Calculated properties

Fm-3m Ag(111) on Fm-3m Mg2Sn(111) by r2SCAN+rVV10 with HSE06 band edges (remark: this method failed a lab check: a barrier's change between two metals on one substrate) -> barrier height ΦBn 0.05 eV, barrier height ΦBp -0.01 eV